Calculated properties

Q: What does harmonic transition-state theory on rev-vdW-DF2 give for the reaction AlH(hfac)* → AlH* + hfac* on Ru(0001) (hfac: hexafluoroacetylacetonate) (remark: this method missed its lab check on barriers)?
A: The log10 of the forward rate constant in s⁻¹ (200 °C) is 0.2, the log10 of the forward rate constant in s⁻¹ (300 °C) is 2.5, the log10 of the forward rate constant in s⁻¹ (400 °C) is 4.1 and the log10 of the backward rate constant in s⁻¹ (300 °C, per site at unit coverages) is 10.8.

Task: estimate the harmonic transition-state theory on rev-vdW-DF2 result for the surface reaction CHCHCCHCH_ads → CHCHCCH_ads + CH_ads over Mo(110) (remark: this method missed its lab check on barriers).
Answer: log10 of the forward rate constant in s⁻¹ (200 °C) 7.8, log10 of the forward rate constant in s⁻¹ (300 °C) 8.7, log10 of the forward rate constant in s⁻¹ (400 °C) 9.4 and log10 of the backward rate constant in s⁻¹ (300 °C, per site at unit coverages) 1.8